Computed values

[PET-OMAD-S (machine-learned potential)] BaSrMg4As4 (space group #12): ΔHf = -0.94 eV per atom
[r2SCAN meta-GGA] CsYLuF7 (space group Amm2): ΔHf = -4.18 eV per atom
[WC] Ba2CrVSO5 (space group #107) (remark: not the ground state; doubtful: it includes the strain energy of another functional's geometry): ΔHf = -2.39 eV per atom
[r2SCAN meta-GGA] Sn4PbSeTe4 (space group #8): ΔHf = -0.34 eV per atom
[PET-OMat-S (machine-learned potential)] MgIn2P2 (space group #166): ΔHf = -0.28 eV per atom
[rSCAN] Rb2LiIrBr6 (space group P-3m1) (remark: doubtful: it includes the strain energy of another functional's geometry): ΔHf = -1.43 eV per atom
[r2SCAN+SOC] Sc4IrAg3 (space group #123): ΔHf = -0.50 eV per atom
[LAK] Sr3MgO (space group #221): ΔHf = -1.18 eV per atom
[GGA-PBEsol] BaRhSiO6 (space group #149) (remark: doubtful): ΔHf = -1.86 eV per atom
[GGA-PBEsol] Na3N (space group Pm-3m): ΔHf = 0.21 eV per atom
[PET-MAD-S 1.6 (machine-learned potential)] Ag2ScGaSe4 (space group #82): ΔHf = -0.83 eV per atom
[optB88-vdW] BeAg2SnS4 (space group #82): ΔHf = -0.58 eV per atom
[SevenNet-0+D3(BJ) (machine-learned potential)] Li2Al2Se3Te (space group #5): ΔHf = -0.98 eV per atom
[LAK] Y3AlAs4 (space group #160) (remark: doubtful: it includes the strain energy of another functional's geometry): ΔHf = -0.95 eV per atom
[r2SCAN meta-GGA] Ag5AuZn4 (space group #5): ΔHf = -0.06 eV per atom
[DFT-LDA] Mg2CuN2 (space group C2/m) (remark: doubtful: it includes the strain energy of another functional's geometry): ΔHf = -0.44 eV per atom
[r2SCAN+SOC] Al5P2AsSb2 (space group #160): ΔHf = -0.46 eV per atom
[r2SCAN meta-GGA] SrCu2S2 (space group I4/mmm): ΔHf = -1.07 eV per atom
[MS2] Sr2In2O5 (space group #123) (remark: doubtful: it includes the strain energy of another functional's geometry): ΔHf = -2.07 eV per atom
[DFT-LDA] W6PtGa (space group Pm-3): ΔHf = -0.02 eV per atom
[PBEsol+SOC] NaICl6 (space group R-3): ΔHf = -0.65 eV per atom
[AM05] LaPdAg2 (space group #160): ΔHf = -0.32 eV per atom
[DFT-LDA] GeSiO4 (space group #65) (remark: doubtful: it includes the strain energy of another functional's geometry): ΔHf = -2.53 eV per atom
[GGA-PBEsol] Si6C3SnGe2 (space group Fmm2): ΔHf = 0.37 eV per atom
[SevenNet-0 (machine-learned potential)] MgIn2SeS2Te (space group P1): ΔHf = -0.72 eV per atom
[LAK] BaSbO3 (space group #148) (remark: doubtful: it includes the strain energy of another functional's geometry): ΔHf = -2.29 eV per atom
[GGA-PBEsol] CsRbPb2Cl6 (space group #31): ΔHf = -1.55 eV per atom
[PET-MAD-S 1.6 (machine-learned potential)] PbCd4Te2Se3 (space group #8): ΔHf = -0.62 eV per atom
[WC] Cu2Al2S2TeSe (space group #1) (remark: doubtful: it includes the strain energy of another functional's geometry): ΔHf = -0.61 eV per atom
[DFT-LDA] antiperovskite Mn3ZnN (space group Pm-3m): ΔHf = -0.35 eV per atom
[AM05] MgSn2WO6 (space group R3) (remark: doubtful: it includes the strain energy of another functional's geometry): ΔHf = -1.90 eV per atom
[r2SCAN+SOC] Ir7Ga (space group #225): ΔHf = -0.08 eV per atom